Calculated properties

zinc-blende InP [F4̄3m], oxygen-cadmium pair (O_P–Cd_In), charge 0, atom: O with 3 In at 2.24 Å and 1 Cd at 2.69 Å, part of the defect / HSE06 ΔSCF on r2SCAN geometries (remark: such values missed their lab check; HSE06 may give another structure; one k-point can split like atoms by about 0.3 eV) / O 1s binding energy minus that of oxygen substituting for phosphorus in charge state +1: -0.50 eV
orthorhombic Hf₀.₅Zr₀.₅O₂ slab between the (111) surfaces of two TiN electrodes, added O atom (bonded to 6 Ti at 2.13 to 2.25 Å; 1.2 Å into the electrode from the electrode's outer plane that the polarization points towards) at O on N's site (1.2 Å into the electrode from the electrode's outer plane that the polarization points towards) in a stack / PBEsol ΔSCF on r2SCAN geometries (remark: atoms' shifts narrowly missed their lab check; one small model of the interface; the stack's own moments are left out; the shift's zero is unsure by a few tenths of an eV; includes this model's interface dipole) / O 1s core-level binding energy shift, referenced to the mean line 3 to 5.5 Å from the metal in orthorhombic Hf₀.₅Zr₀.₅O₂ without the defect: 0.25 eV / initial-state part of the O 1s shift (relative to the mean line 3 to 5.5 Å from the metal in the orthorhombic Hf0.5Zr0.5O2 without the defect): 0.87 eV / final-state (screening) part of the O 1s shift (relative to the mean line 3 to 5.5 Å from the metal in the orthorhombic Hf0.5Zr0.5O2 without the defect): -0.62 eV
amorphous indium gallium zinc oxide with an atomic ratio of In:Ga:Zn = 2:1:2, O atom (neighbours In at 2.06 Å (which has 4 O), In at 2.10 Å (6 O), In at 2.23 Å (5 O); 2.81 Å from the defect) at interstitial H (charge -1; as H on metal; nearest metals Zn at 1.6 Å, In at 1.9 Å, Ga at 3.4 Å, Zn at 3.5 Å and Zn at 3.5 Å) / HSE06 ΔSCF on r2SCAN geometries (remark: not checked against measurements; a learned potential made the glass; usually not the lowest form at this charge; without the cell's charged background, about 0.2 eV higher per unit of positive charge) / O 1s core-level binding energy shift relative to the O average in the defect-free film: -0.79 eV
amorphous In-Zn-O with In:Zn = 1:2, O atom (neighbours Zn at 2.03 Å (which has 4 O), In at 2.09 Å (4 O), In at 2.11 Å (5 O); 2.53 Å from the defect) at an O vacancy holding one H (charge +1; as H on metal; the missing O was bonded to 2 In and 1 Zn; nearest metals Zn at 1.8 Å, In at 2.0 Å, In at 2.3 Å, In at 3.2 Å and Zn at 3.5 Å) / LAK ΔSCF on r2SCAN geometries (remark: not checked against measurements; a learned potential made the glass; without the cell's charged background, about 0.2 eV higher per unit of positive charge) / O 1s core-level binding energy shift relative to the O average in the defect-free film: 0.38 eV